Computed values

AgYS2 (C2, monoclinic), (100) surface plane, 16.6 Å film | r2SCAN+D3(BJ)-ATM | surface energy per unit area 0.7 J/m²